Crystal	Symmetry	Method	Mean energy of a set of vacancies [eV]
La3Ni2Si3	No. 63	DFT-r2SCAN	1.66
BaNiSi2	No. 59	DFT-r2SCAN	1.57
Zr6Ru7Ga17	No. 225	DFT-r2SCAN	0.63
Fe3Rh3Ge2	Pmmm	DFT-r2SCAN	0.49
Ti6Zn7	No. 166	DFT-r2SCAN	1.75
TaCoSi	No. 62	DFT-r2SCAN	2.76
Hf2Ni4Cu3	No. 12	DFT-r2SCAN	1.54
BaNi5Ge3	No. 63	DFT-r2SCAN	1.43
CaSc2Ti2Rh5	P4/mmm	DFT-r2SCAN	1.63
UTcIr2	No. 123	DFT-r2SCAN	2.42
Zr3Pb	No. 82	DFT-r2SCAN	2.03
Y12Ni6Tl	No. 204	DFT-r2SCAN	1.66
TiAg3	No. 129	DFT-r2SCAN	1.15
MgFe6Ge6	No. 191	DFT-r2SCAN	0.83
HfWTc2	No. 225	DFT-r2SCAN	2.71
MgCu7Al5	No. 44	DFT-r2SCAN	1.03
HfZn2Al	P4/mmm	DFT-r2SCAN	2.05
Nb5Mo3	No. 123	DFT-r2SCAN	2.84
DyPdCu4	No. 216	DFT-r2SCAN	1.31
Ni4Cu3Si	I4/mmm	DFT-r2SCAN	1.02
Hf5Si3	No. 193	DFT-r2SCAN	2.26
CaHoCd4	Immm	DFT-r2SCAN	1.43
hcp Ru	No. 194	DFT-r2SCAN	2.82
Dy4Cu3Ga	R-3m	DFT-r2SCAN	1.04